Computed values

[TM] Sn2In3RhSr3 (P-62m, hexagonal) (remark: doubtful: it includes the strain energy of another functional's geometry): formation energy from the elements = -0.54 eV per atom
[r²SCAN+SOC] PbInBa2P (P21/m, monoclinic) (remark: doubtful: it includes the strain energy of another functional's geometry): formation energy from the elements = -0.91 eV per atom
[MACE-MPA-0 (machine-learned potential)] Ga9Co2Ba (P6/mmm, hexagonal), neutral vacant Ga site (VGa) (10-fold site), supercell size: 24 atoms, reference: pure elements: E_f = 0.91 eV
[LAK] cinnabar (mercuric sulfide) (P3221, trigonal), Cr incorporated on the Hg sublattice (CrHg), substitution level 1/12 (remark: doubtful: it includes the strain energy of another functional's geometry): substitutional energy = -0.77 eV
[r2SCAN] Nb5Ba2O9 (P4/mmm, tetragonal), Lu incorporated on the Ba sublattice (LuBa), substitution level 1/4: D(E) averaged from about 0.4 eV below to about 0.4 eV above E_F = 0.236 states/eV per atom
[r²SCAN+D3(BJ)] HgCd3S3Se (Cm, monoclinic), In incorporated on the Hg sublattice (InHg), substitution level 1/4 (remark: doubtful: it includes the strain energy of another functional's geometry): substitutional energy = -0.32 eV
[r2SCAN] WTi3Mo2C6 (C2/m): D(E) averaged from about 0.4 eV below to about 0.4 eV above E_F = 0.314 states/eV per atom
[MGGAC] BiMg5, (10-10)-oriented slab, film thickness ca. 8 Å, Miller–Bravais indices {11-20} in the hexagonal parent, In substitution at the outermost Mg positions: electron work function = 3.93 eV
[SevenNet-0+D3(BJ) (machine-learned potential)] NaSrGaF6 (P312), neutral O interstitial, 27-atom cell, from the pure elements: E_f = 2.31 eV
[r2SCAN] RbGaSbH (P3m1), (11-20) surface, 10.9 Å film: valence band maximum below the vacuum level = 4.15 eV
[r2SCAN] PbBPO5 (P3121), neutral P interstitial, 24-atom cell: maximum displacement of a host atom from its unrelaxed position = 0.897 Å
[optPBE-vdW] Cu2Pt3W (P4/mmm, tetragonal): D(E) averaged from about 0.4 eV below to about 0.4 eV above E_F = 0.645 states/eV per atom